{"formula": "NaBaZr2O6", "sg": "P4/mmm", "xc": "LDA", "E_f [eV per atom]": -3.2}
{"formula": "InNiRhSc", "sg": "F-43m", "xc": "HSE06", "lowest zone-center optical phonon frequency (negative if imaginary) [1/cm]": 128.7}
{"formula": "Cd4S5Sn", "sg": "I4/mmm", "case": "with the lattice vectors of Pb4SnS5", "xc": "PBEsol", "electronic density of states near the Fermi level (within about 0.2 eV) [states/eV per atom]": 0.107}
{"formula": "Fe2La2O3S2", "sg": "I4/mmm", "xc": "mBEEF", "cell volume per atom [A^3/atom]": 16}